Computed values

Calculations on Nb4CN3 in Pm with PBE yield an a of 5.367 Å, a lattice constant b of 3.098 Å, a unit-cell parameter c of 6.047 Å, a volumetric mass density of 7.352 g/cm³, an average nearest-neighbor distance of 2.060 Å and a β (conventional cell) of 107.0 degrees.